* antiperovskite Li₃SeF: GAM formation energy per atom -1.7 eV atom⁻¹
* La₂Rh₃Pt (#166): MACE-MPA-0 (machine-learned potential) formation energy per atom -0.8 eV atom⁻¹
* Hg₂CdSTe₂ (#8): HSE06 (remark: doubtful: it includes the strain energy of another functional's geometry) formation energy per atom -0.4 eV atom⁻¹
* Mo₂RuNi (#65): HSE06 (remark: doubtful: it includes the strain energy of another functional's geometry) formation energy per atom 0.1 eV atom⁻¹